Simulation summary

At the rVV10 level, the (110) face of Au2 Ba1 Mn1 (P4/mmm, tetragonal) (9.7 Å thick layer) shows a density of states N(E) averaged over approximately E_F ± 0.2 eV of 0.694 states/eV per atom, a spin polarization ratio near the Fermi energy of -33.75 % and a maximum site-projected spin moment of 4.011 μ_B.